DFT results

GGA-PBEsol run on uncovered (111) face of iridium, band of the skeletal bend at N bonded to two C and two Ir (mixed with the rock of CH3 bonded to N; the highest in wavenumber of 3 such; one mode per cell) at the reacting site after the step Hf(NMe2)4 → Hf(NMe2)3* + NMe2*, 1.0 nm² cell (remark: such values missed their lab check in r2SCAN+rVV10; the product may have lower forms) finished: harmonic frequency = 511 cm-1
rev-vdW-DF2 run on β-Si₃N₄(0001) with surface densities of 6.0 nm⁻² for NH₂ and 6.0 nm⁻² for NH, band of the free N-H stretch of hydrogen-bonded NH2 bonded to Si (the lower in wavenumber of 2 such; one mode per cell) at the reacting site before the step N-H* + N-Hf(NH2)3* → (N)2Hf(NH2)2* + NH3 (earlier: HfCl4 binds at N-H and loses Cl as HCl, then NH3 replaces the grafted group's Cl with NH2, releasing HCl (three times)), 1.5 nm² cell (remark: such values missed their lab check in r2SCAN+rVV10) finished: harmonic frequency = 3412 cm-1
r2SCAN+rVV10 run on a-InGaZnO₄ (6.9 OH/nm²), band of the torsion of OH bonded to Ga (mixed with the bend of OH bonded to In and Zr; 2 modes per cell) at the reacting site after the step O-ZrCl3* + H2O → O-ZrCl2(OH)* + HCl (earlier: ZrCl4 binds at O-H and loses Cl as HCl), 1.2 nm² cell (remark: such values missed their lab check in r2SCAN+rVV10; one small patch, and a learned potential made the glass; other bonds also changed, which the equation doesn't show; the product may have lower forms) finished: intensity-weighted mean harmonic frequency = 492 cm-1, harmonic vibrational frequency upon H-to-D isotopic substitution = 355 cm-1
r2SCAN+rVV10 run on α-cristobalite SiO2(101) with 4.9 single silanols per nm², band of the antisymmetric Ru-C stretch of C bonded to O and Ru (one mode per cell) at the reacting site before the step O-Ru(C5H5)(CO)2* + H2O → O-Ru(OH)(CO)2* + CpH (earlier: RuCpEt(CO)2 binds at O-H and loses Et as C2H6), 1.6 nm² cell (remark: such values missed their lab check in r2SCAN+rVV10) finished: harmonic frequency = 502 cm-1, harmonic vibrational frequency upon H-to-D isotopic substitution = 498 cm-1
GGA-PBEsol run on OH-covered monoclinic HfO₂(-111) (2.3 terminal OH nm⁻², 2.3 bridging OH nm⁻²), band of the symmetric Mo-O stretch of O bonded to Hf and Mo (one mode per cell) at the reacting site after the step O-MoO2Cl* + H2O → O-MoO2(OH)* + HCl (earlier: MoO2Cl2 binds at O-H and loses Cl as HCl), 1.3 nm² cell (remark: such values missed their lab check in r2SCAN+rVV10; the product may have lower forms) finished: harmonic frequency = 865 cm-1
rev-vdW-DF2 run on hydroxyl-covered (0001) facet of hexagonal-phase La₂O₃ (10.0 OH/nm²), band of the O-H stretch of weakly hydrogen-bonded OH bonded to three La (the lower in wavenumber of 2 such; one mode per cell) at the reacting site before the step O-HfCl3* + H2O → O-HfCl2(OH)* + HCl (earlier: HfCl4 binds at O-H and loses Cl as HCl), 1.2 nm² cell (remark: such values missed their lab check in r2SCAN+rVV10; one of several forms of this termination) finished: harmonic frequency = 3537 cm-1
r²SCAN run on 2H-WSe₂ (P6₃/mmc, No. 194), Cl–O defect pair (Cl_Se–O_Se), 2H polytype, at the measured lattice, charge +1, C3v symmetry, local vibrational mode: the 3rd highest of 4 (remark: may lie within the host's longitudinal optical band) finished: harmonic vibrational frequency = 317 cm-1
r2SCAN+rVV10 run on Si(100)-(2×1)-H phase with all dimers doubly occupied as H–Si–Si–H, gain peak (mostly the C-H stretch of CH bonded to two C) in the infrared difference spectrum (after less before, reacting groups only, field normal to the surface, 20 cm-1 line width) of the step Si-H* + SiPh(OMe)3 → Si-SiPh(OMe)2* + MeOH, 1.2 nm² cell (remark: the product may have lower forms) finished: harmonic frequency = 3172 cm-1
PBEsol at r2SCAN's lattice run on ZB InP, Mg–P defect pair (Mg_In–P_In), charge 0, C1 symmetry, local vibrational mode: the highest of 12 found about its light atoms (remark: further local modes may be missing) finished: harmonic mode frequency ω (64-site supercell, Brillouin zone sampled at one point) = 367 cm-1
PBEsol at r2SCAN's lattice run on wurtzite GaN (P6₃mc, No. 186), Al at the Ga position, charge 0, C3v symmetry, local vibrational mode: the 2nd highest of 2, in a phonon gap (remark: its lab check passed, but had no case like this) finished: harmonic vibrational frequency = 376 cm-1
GGA-PBEsol run on AlN(10-10) with 1 ML NH₂ atop surface Al and 1 ML H atop surface N (one per site), band of the bend of NH bonded to three Al (the 3rd highest in wavenumber of 4 such; 2 modes per cell) at the reacting site before the step N-H* + N-Hf(NH2)3* → (N)2Hf(NH2)2* + NH3 (earlier: HfCl4 binds at N-H and loses Cl as HCl, then NH3 replaces the grafted group's Cl with NH2, releasing HCl (three times)), 0.9 nm² cell (remark: another conformer than in r2SCAN+rVV10) finished: intensity-weighted mean harmonic frequency = 884 cm-1
RPBE run on tungstenite (WS₂) (P6₃/mmc, No. 194), C–vacancy defect pair (C_S–V_W), 2H polytype, at the measured lattice, charge 0, C1 symmetry, local vibrational mode: the 3rd highest of 6 finished: harmonic vibrational frequency = 482 cm-1
PBEsol at r2SCAN's lattice run on hafnon (HfSiO₄), P–Y defect pair (P_Si–Y_Hf), charge 0, C2v symmetry, local vibrational mode: the only one (remark: its lab check passed, but had no case like this; may lie within the host's longitudinal optical band) finished: harmonic vibrational frequency = 1116 cm-1
r²SCAN run on α-quartz GeO₂ (P3₁21, No. 152), F–H defect pair (F_O–Hᵢ), charge 0, C1 symmetry, local vibrational mode: the 2nd highest of 3, mainly a stretch of Ge-F, in a phonon gap (remark: its lab check passed, but had no case like this) finished: harmonic vibrational frequency = 677 cm-1, wavenumber ν̃ in the harmonic approximation for ²H on the defect's H site = 674 cm-1
GGA-PBEsol run on uncovered (111) face of aluminum, band of the rock of CH3 bonded to N (mixed with the motion of the slab's own bonds; Al-N stretch of N bonded to Al and two C; the 4th highest in wavenumber of 4 such; one mode per cell) at the reacting site after the step SiMe3(NMe2) → SiMe3* + NMe2*, 1.1 nm² cell (remark: such values missed their lab check in r2SCAN+rVV10; the product may have lower forms) finished: harmonic frequency = 356 cm-1
r2SCAN+rVV10 run on bare Mo(110), band of the in-plane vibration of H bonded to three Mo (mixed with the up-and-down vibration of H bonded to three Mo; the higher in wavenumber of 2 such; one mode per cell) at the reacting site after the step NMe2* → MeN=CH2* + H* (earlier: NMe2 is adsorbed alone), 1.1 nm² cell (remark: such values missed their lab check in r2SCAN+rVV10; the product may have lower forms) finished: harmonic frequency = 822 cm-1, harmonic vibrational frequency upon H-to-D isotopic substitution = 583 cm-1
RPBE at r2SCAN's lattice run on 4H-SiC, P–Ti defect pair (P_Si–Ti_Si), 4H polytype, charge 0, C1 symmetry, local vibrational mode: the only one, mostly of atoms other than the defect's P, in a phonon gap (remark: its lab check passed, but had no case like this) finished: harmonic vibrational frequency = 667 cm-1
PBEsol at r2SCAN's lattice run on bixbyite In2O3 (Ia-3), Si on In's site next to Ti on In's site, charge +2, C1 symmetry, local vibrational mode: the 2nd highest of 5 found about its light atoms, mainly a stretch of O-Si (remark: its lab check passed, but had no case like this) finished: harmonic vibrational frequency = 727 cm-1
rev-vdW-DF2 run on uncovered (111) face of rhodium, band of the antisymmetric B-F stretch of F bonded to B (one mode per cell) at the reacting site before the step F* + BF2* → BF3 (earlier: BF3 dissociates at its bond to F), 1.0 nm² cell (remark: such values missed their lab check in r2SCAN+rVV10) finished: harmonic frequency = 1159 cm-1
GGA-PBEsol run on GaAs(110) with 1 ML OH atop surface Ga and 1 ML H atop surface As (one per site), band of the Ga-O stretch of O bonded to Ga and Si (mixed with the Si-O stretch of O bonded to Ga and Si; one mode per cell) at the reacting site after the step O-H* + SiMe3(NMe2) → O-SiMe3* + HNMe2, 1.4 nm² cell (remark: the product may have lower forms) finished: harmonic frequency = 480 cm-1
RPBE at r2SCAN's lattice run on cubic Sc₂O₃ (Ia-3, No. 206), Mg–N defect pair (Mg_Sc–N_O), charge 0, C1 symmetry, local vibrational mode: the only one (remark: its lab check passed, but had no case like this) finished: harmonic vibrational frequency = 754 cm-1
rev-vdW-DF2 run on TiN(111) terminated by a full O layer in the next N positions, with H bound to one O in three, band of the O-H stretch of OH bonded to three Ti (3 modes per cell) at the reacting site before the step O-H* + MoO2Cl2 → O-MoO2Cl* + HCl, 0.9 nm² cell (remark: such values missed their lab check in r2SCAN+rVV10; an idealized termination) finished: intensity-weighted mean harmonic frequency = 3647 cm-1
GGA-PBEsol run on uncovered (0001) face of ruthenium, band of the C-H stretch of CH3 bonded to C (the lower in wavenumber of 2 such; 2 modes per cell) at the reacting site after the step SiH3(NiPr2) → SiH3* + NiPr2*, 1.0 nm² cell (remark: such values missed their lab check in r2SCAN+rVV10; the product may have lower forms) finished: intensity-weighted mean harmonic frequency = 2742 cm-1
RPBE at r2SCAN's lattice run on diamond (C), Al–N defect pair (Al_C–N_C), charge -2, Cs symmetry, local vibrational mode: the only one finished: harmonic mode frequency ω (96-site supercell, Brillouin zone sampled at one point) = 1516 cm-1
HSE06 at r2SCAN's lattice run on wurtzite BeO, B–H defect pair (B_Be–Hᵢ), charge 0, Cs symmetry, local vibrational mode: the highest of 3, mainly a stretch of B-H finished: harmonic vibrational frequency = 2996 cm-1
r²SCAN run on alpha-Al2O3 (R-3c), Ge on Al's site next to Si on Al's site, charge -2, C3 symmetry, local vibrational mode: the 2nd highest of 2 (remark: its lab check passed, but had no case like this; may lie within the host's longitudinal optical band) finished: harmonic vibrational frequency = 908 cm-1, harmonic frequency with the defect's ²⁸Si replaced by ³⁰Si = 905 cm-1
RPBE at r2SCAN's lattice run on cubic Y2O3 (Ia-3), N on O's site next to Si on Y's site, charge +2, C1 symmetry, local vibrational mode: the 3rd highest of 5, mainly a stretch of O-Si (remark: its lab check passed, but had no case like this) finished: harmonic vibrational frequency = 770 cm-1